With r²SCAN, we obtain for EuGaIr (Pnma, orthorhombic) an incompressibility of 103 GPa.
With r²SCAN, we obtain for NiRe₂Ru (Cmcm, orthorhombic) an incompressibility of 349 GPa.
Calculations on D022 Pd₃Ta with PBE yield an incompressibility of 211 GPa.
With r²SCAN, we obtain for Li₂O₂Zn (P-3m1, trigonal) an incompressibility of 123 GPa.
With r²SCAN, we obtain for Zr2TaB6 (P6/mmm) an incompressibility of 266 GPa.
With r²SCAN, we obtain for Br₆Li₃Sc (C2/m, monoclinic) an incompressibility of 18 GPa.
Calculations on S₃TiV₂ (P6₃/mmc, hexagonal) with PBE yield an incompressibility of 125 GPa.
With r²SCAN, we obtain for BLiMg (P6₃/mmc, hexagonal) an incompressibility of 46 GPa.
With r²SCAN, we obtain for BaLi₂O₂ (Pnma, orthorhombic) an incompressibility of 75 GPa.
Calculations on EuTaWB6 (Imm2) with r²SCAN yield an incompressibility of 228 GPa.
With r²SCAN, we obtain for B₄LiNb (P6/mmm, hexagonal) an incompressibility of 152 GPa.
With PBE, we obtain for C11b MoSi₂ an incompressibility of 206 GPa. As measured, it has a bulk modulus of 210 GPa.